Simulation summary

Calculations on one impact of a neutral 15 eV Ar atom on clean Si(100)-p(2×2) asymmetric-dimer surface after addition of 10.2 Cl/nm² (normal incidence aimed 1.55 Å from one Cl and 1.81 Å from another, these lying 0.7 Å and 1.9 Å below the top respectively, slab at 0 K, at F_max on the projectile) with RPBE on r2SCAN geometries (remark: not checked against measurements; one trajectory, not a mean) yield a potential energy (relative to the slab at rest and the projectile far away) of 4.17 eV.
With PBEsol on r2SCAN geometries, we obtain for one impact of a neutral 25 eV Ne atom on structurally rearranged model of a-Si3N4 with F and NH species (straight down the normal, aimed 1.77 Å off the H atom sitting 0.7 Å above the top and 1.30 Å off the N atom at the top, slab at 0 K, at the point of strongest force on the projectile) (remark: not checked against measurements; one trajectory, not a mean; a learned potential made the glass) a potential energy (relative to the slab at rest and the projectile far away) of 12.54 eV.
With DFT (r2SCAN), we obtain for one impact of a neutral 25 eV Ar atom on amorphous Al2O3 with fluorine, reconstructed (perpendicular incidence, impact site 0.1 Å from the centre of the largest hollow among the top atoms, path missing Al (1.4 Å below the top) by 0.39 Å and O (0.9 Å below the top) by 1.55 Å, slab temperature 0 K, at the time of peak projectile force) (remark: not checked against measurements; one trajectory, not a mean; a learned potential made the glass) a potential energy (relative to the slab at rest and the projectile far away) of 13.52 eV.
Calculations on one impact of a neutral 75 eV Ar atom on bare Mo(110) slab (normal impact on a slab at 0 K, aimed 0.1 Å away from the topmost Mo, with a top Mo atom 0.10 Å off the incident axis and another Mo, 2.1 Å deep, 1.47 Å off it, taken when the force acting on the projectile is strongest) with PBEsol on r2SCAN geometries (remark: not checked against measurements; one trajectory, not a mean) yield a potential energy (relative to the slab at rest and the projectile far away) of 52.87 eV.
With PBEsol on r2SCAN geometries, we obtain for one impact of a neutral 5 eV H atom on bare Si0.5Ge0.5(100), with buckled dimers (p(2×2)) (incident along the normal, aimed at a point 0.1 Å from the highest Si atom, on a line that passes 0.10 Å from Si 0.9 Å below the top and 1.97 Å from Ge 3.1 Å below the top, slab at 0 K, at the moment of the greatest force on the projectile) (remark: not checked against measurements; one trajectory, not a mean) a potential energy (relative to the slab at rest and the projectile far away) of 4.72 eV.
With r2SCAN+rVV10 on r2SCAN geometries, we obtain for one impact of a neutral 5 eV H atom on amorphous SiO2 with 4.1 Si-CH3 per nm² (incident along the normal, aimed at a point 0.1 Å from the highest Si atom, on a line that passes 1.28 Å from H 1.7 Å above the top and 1.40 Å from C 0.8 Å above the top, slab at 0 K, at the moment of the greatest force on the projectile) (remark: not checked against measurements; one trajectory, not a mean; a learned potential made the glass) a potential energy (relative to the slab at rest and the projectile far away) of 3.97 eV.